Bi2GeSe4 (R-3m), (0001) surface, ending in Se over Bi, from the bulk band edges | HSE | electron affinity: 4.82 eV
Mn3Co (Immm), (112) surface, ending in Mn3Co over Mn3Co | r²SCAN | local magnetic moment of the topmost Mn atoms: 3.75 μB | local magnetic moment of the topmost Co atoms: 1.72 μB
titanium vanadium phosphide (TiVP) (No. 62), (100) facet, outermost layer a half layer of P, subsurface V | r²SCAN | E$_{vac}$ − E$_{F}$: 4.53 eV
Sr-Ga compound Sr$_{3}$Ga$_{2}$ (No. 139) | r2SCAN+rVV10 | center-to-center distance between adjacent layers in the bulk: 11.10 angstrom | minimum interatomic separation between neighbouring layers: 4.48 angstrom
calcium scandium oxide (CaSc$_{2}$O$_{4}$) (No. 63), point defect La$_\text{Ca}$, in the growth that favours it most | r2SCAN with HSE06 band edges (remark: further charges may be stable) | E$_{f}$(q = +1, E$_{F}$ = E$_{VBM}$): -3.99 eV
BaCa(CO$_{3}$)$_{2}$ (No. 11), point defect La$_\text{Ba}$ | r2SCAN with HSE06 band edges | ZPL position for hole capture by a center of charge -1: 4.39 eV | Franck-Condon shift d$_{FC}$ for capture of a hole by a center of charge -1: 2.71 eV | mean phonon energy ħω for hole capture at q = -1: 72 meV | classical barrier ΔE$_{b}$ for non-radiative hole capture in the -1 charge state: 0.26 eV | peak emission energy E$_{em}$ for hole capture at charge -1 (if radiative): 1.68 eV | photoluminescence linewidth at 300 K for recombination of a valence-band hole with the defect in charge state -1: 1.11 eV
Bi2NiTiO6 (R3), (11-20) surface, ending in 2 O over O, from the bulk band edges | HSE | electron affinity: 3.48 eV
U2Co2In (P4/mbm), (110) surface, ending in half a plane of In over U | r²SCAN | shift of the outer In atoms toward the vacuum, relative to the slab midplane: 0.10 angstrom
ordered Cd$_{0.5}$Zn$_{0.5}$O (No. 33), point defect Li$_\text{Zn}$ | DD-RSH-CAM | charge-state transition level (1+/0) referenced to the VBM: 0.97 eV | charge-state transition level (1+/0) under the CBM: 1.49 eV | charge-state transition level (0/1−) referenced to the VBM: 1.14 eV | charge-state transition level (0/1−) under the CBM: 1.31 eV
ScNbB4 (Immm), dilute Al solute | r²SCAN (remark: it replaces Nb; with a chemical potential of -2.84 eV for the replaced atom) | solution energy referenced to the solute's elemental chemical potential: -0.02 eV
barium indium niobium oxide (BaInNbO$_{5}$) (No. 15), (110) facet, outermost layer O, subsurface Ba | r²SCAN | surface energy per unit area: 0.76 J m⁻²
sodium mercury oxide (Na$_{2}$HgO$_{2}$) (No. 139), point defect V$_\text{O}$, in the growth that favours it most | r2SCAN with HSE06 band edges (remark: further charges may be stable) | defect formation energy at mid-gap: 0.34 eV